DFT results

* Sn(100) on YVO4(100) (zircon structure): r2SCAN+rVV10 (remark: this method failed a lab check: a work of adhesion's change between two substrates) interfacial cleavage energy 0.480 J/m^2, Wad (capped at 2γ_metal) 0.478 J/m^2, contact angle 101 °
* film of t-ZrO2(001) on ZrGeO4(001): r2SCAN+rVV10 with HSE06 band edges valence-band edge of ZrO2 above that of ZrGeO4 0.192 eV, conduction-band edge of ZrO2 above that of ZrGeO4 0.0621 eV